DFT results

Calculations on VTe2 (vanadium ditelluride) [P-6m2] (at the lattice parameters of MoTe2) with mBEEF yield a largest spin moment on one atom of 1.333 μB.
Calculations on V2ZrMoSe8 [P2/m] (P = 1 GPa) with HSE06+D3(BJ) yield a largest spin moment on one atom of 1.448 μB.